Q: What does HSE06 with r²SCAN's spin-orbit shift give for a vertical In2Se3-tet/Mo₀.₂₅W₀.₇₅Te₂ heterostructure of monolayers?
A: The theoretical band gap E_g of the bottom layer is 1.223 eV and the theoretical band gap E_g of the top layer is 1.504 eV.

Task: estimate the r2SCAN result for Ni2Si on Si(111), with segregated Ge.
Answer: interfacial energy 0.52 J m⁻²

Q: What does r²SCAN+rVV10 with HSE06 band edges give for K(110) on ZrO2(210) (polar orthorhombic hafnia structure)?
A: The Schottky barrier Φ_n is 0.76 eV.

Q: What does r2SCAN give for iridium oxide on an aluminum phosphide (110) substrate?
A: The interfacial energy is -5.69 J m⁻².

Task: estimate the r²SCAN+rVV10 with HSE06 band edges result for a tin selenide (010) [Cmcm]/cubic dysprosium oxide (110) stack (remark: 4f levels left out).
Answer: valence band discontinuity ΔE_v (positive if higher in the film) 3.13 eV and conduction band discontinuity ΔE_c (positive if higher in the film) -1.87 eV

Task: estimate the r²SCAN with HSE06 band edges result for a largely disordered Au₃Lu/a-Al₂O₃ stack, with 4.5 O/nm² at the interface (remark: a learned potential made the glass; doubtful).
Answer: Schottky barrier Φ_p 3.648 eV

Q: What does r²SCAN+rVV10 give for Au(111) on W2C(101) (ζ-Fe2N structure)?
A: The interfacial work of separation is 2.93 J m⁻², the metal–substrate work of adhesion W_a (not exceeding 2σ_metal) is 2.45 J m⁻², the wetting angle is 0 ° and the separation between the metal and substrate slabs is 1.96 Å.

Task: estimate the r²SCAN+rVV10 result for B₂₇-TiB(001) grown on cubic cobalt chromite (100).
Answer: shortest interfacial contact distance 2.00 Å and interface dipole barrier -1.59 eV

Q: What does r²SCAN with HSE06 band edges give for a crystalline niobium trialuminide/a-HfSiO₄ stack, with 2 O/nm² at the interface (remark: a learned potential made the glass; doubtful)?
A: The Schottky barrier Φ_p is 4.923 eV.

Q: What does r²SCAN+rVV10 with HSE06 band edges give for bcc tungsten(110)/C-type praseodymium(III) oxide (110) (remark: this method failed a lab check: a barrier's change between two metals on one substrate; 4f levels left out)?
A: The Schottky barrier Φ_n is 1.30 eV and the Schottky barrier Φ_p is 3.74 eV.

Q: What does r²SCAN with HSE06 band edges give for TiSb2 on GaN(000-1) (remark: this method failed its lab check)?
A: The Schottky barrier Φ_n is 0.49 eV and the Schottky barrier Φ_p is 2.66 eV.

Q: What does r²SCAN with HSE06 band edges give for Cr on In2AsP(001) (remark: this method failed a lab check: a barrier's change between two contacts on one III–V crystal; this method failed a lab check: a barrier's change between two nitrides or other such compounds on Si or Ge)?
A: The Schottky barrier Φ_n is 0.05 eV and the Schottky barrier Φ_p is 0.70 eV.